Simulation summary

Q: What does dielectric-dependent PBE0 give for amorphous Hf0.7Nb0.3O1.56N0.39 deposited on GaN (remark: a learned potential made the glass)?
A: The calculated insulator band gap is 4.106 eV.

Task: estimate the r²SCAN+rVV10 with HSE06 band edges result for Fm-3m Co(100) on Amm2 BaTiO3(100) (remark: this method failed a lab check: a barrier's change between two metals on one substrate).
Answer: n-type barrier height 0.55 eV and p-type barrier height 2.96 eV